gas-phase reaction e + CF3COF → CF2CFO + F⁺ + 2e, parent molecule: trifluoroacetyl fluoride by ωB97M-V//ωB97X-D3(BJ) => 0 K thermochemical limit for the reaction 22.35 eV
a-InGaZnO (In:Ga:Zn = 3:1:2), O atom (bonded to 3 In and 1 Zn; 2.88 Å from the defect) at an O vacancy holding two H (charge 0; as two H on metals; the missing O was bonded to 4 In; nearest metals In at 1.9 Å, In at 2.2 Å, In at 2.4 Å, In at 2.4 Å and Ga at 3.4 Å) by HSE06 on r2SCAN geometries (remark: such values missed their lab check; a learned potential made the glass) => ¹⁷O quadrupole coupling C_Q (eQV_zz/h) -1.86 MHz
cubic iridium (Ir) (space group Fm-3m), free-standing 1.09 nm thick (110) film, 8 layers of atoms, upper face decorated with ordered chlorine adatoms at an areal density of 9.5 nm⁻² by PBEsol on rescaled r2SCAN geometries (remark: this method missed its lab check on elements' work functions) => electron work function W, mean of the top and bottom sides 5.33 eV
reaction C2H4* → 2 CH2* on Al-terminated γ-TiAl(110) by optB88-vdW//rev-vdW-DF2 (remark: not checked against measurements) => ΔE_rxn (species adsorbed separately) -1.07 eV